DFT results

| compound | space group | theory | result | experimental value |
|---|---|---|---|---|
| NiZr3 | Cmcm, no. 63 | revTPSS | mass density 7.11 g/cm3; DOS at the Fermi level 1.13 per eV per atom | - |
| InNa2ScSe4 | R-3m, no. 166 | r2SCAN | mass density 4.61 g/cm3; cohesive energy of the solid 3.76 eV/atom | - |
| Ga3Lu | P63/mmc, no. 194 | r2SCAN | mass density 8.77 g/cm3; E_compound − E_competing phases 14 meV atom⁻¹; cohesive energy of the solid 3.70 eV/atom; DOS at the Fermi level 0.26 per eV per atom | - |
| Cd4MgTe5 | I-4m2, no. 119 | r²SCAN+rVV10 | mass density 5.37 g/cm3; E_compound − E_competing phases 1 meV atom⁻¹; cohesive energy of the solid 2.58 eV/atom | - |
| Cr6LaLu3O24 | P-1, no. 2 | r2SCAN | mass density 3.62 g/cm3; E_compound − E_competing phases 11 meV atom⁻¹; cohesive energy of the solid 5.57 eV/atom | - |
| CsGeO2Sc4Te2 | P4/mmm, no. 123 | r2SCAN | mass density 4.76 g/cm3; E_compound − E_competing phases 68 meV atom⁻¹; cohesive energy of the solid 5.13 eV/atom; DOS at the Fermi level 0.27 per eV per atom | - |
| P7Pt9Sr5 | P-6, no. 174 | r²SCAN+rVV10 | mass density 10.36 g/cm3; E_compound − E_competing phases 147 meV atom⁻¹; cohesive energy of the solid 5.19 eV/atom; DOS at the Fermi level 0.40 per eV per atom | - |
| FeMoN2 | P63/mmc | r2SCAN | mass density 7.69 g/cm3; E_compound − E_competing phases -15 meV atom⁻¹; cohesive energy of the solid 5.37 eV/atom; DOS at the Fermi level 0.38 per eV per atom | - |
| BMg2Pd6 | P-3m1, no. 164 | r2SCAN | mass density 8.83 g/cm3; E_compound − E_competing phases 61 meV atom⁻¹; cohesive energy of the solid 4.33 eV/atom; DOS at the Fermi level 0.22 per eV per atom | - |
| O5V2 | C2/m, no. 12 | r²SCAN+rVV10 | mass density 3.50 g/cm3; E_compound − E_competing phases 15 meV atom⁻¹; cohesive energy of the solid 5.94 eV/atom | O5V2 (Pmmn): density 3.35 g/cm³ (298 K), cohesive energy 5.56 eV per atom |
| AlCCo2 | P4/mmm, no. 123 | r2SCAN | mass density 6.40 g/cm3; E_compound − E_competing phases 398 meV atom⁻¹; cohesive energy of the solid 5.04 eV/atom; DOS at the Fermi level 0.07 per eV per atom | - |
| Ba2O4Ti | Pnma, no. 62 | r2SCAN | mass density 5.97 g/cm3; cohesive energy of the solid 6.15 eV/atom | Ba2O4Ti (P21/c): density 5.3 g/cm³ (pycnometric) |
| MoAs2Se | P-1 | r2SCAN | mass density 6.31 g/cm3; cohesive energy of the solid 3.82 eV/atom; DOS at the Fermi level 0.116 per eV per atom | - |
| tetragonal Cu2S | - | r2SCAN | mass density 6.06 g/cm3; E_compound − E_competing phases 24 meV atom⁻¹; cohesive energy of the solid 3.77 eV/atom | density 5.93 g/cm³ (tetragonal, quenched high-pressure form, specific gravity); Cu2S (phase not stated): cohesive energy 3.55 eV per atom (heats of formation) |
| CsS3ScZn | Cmcm, no. 63 | r²SCAN+rVV10 | mass density 3.82 g/cm3; E_compound − E_competing phases -18 meV atom⁻¹; cohesive energy of the solid 4.35 eV/atom | - |
| La2O4Sr | Fd-3m, no. 227 | r2SCAN | mass density 5.19 g/cm3; E_compound − E_competing phases 72 meV atom⁻¹; cohesive energy of the solid 6.41 eV/atom | - |